Calculated properties

hybrid DFT (HSE06) predicts that Ga substituting for Zn (site 2 of 2) in CdHgZn2Se4 in P1 (1/8 substitution) (remark: doubtful: it includes the strain energy of another functional's geometry) has a substitutional energy of 1.36 eV.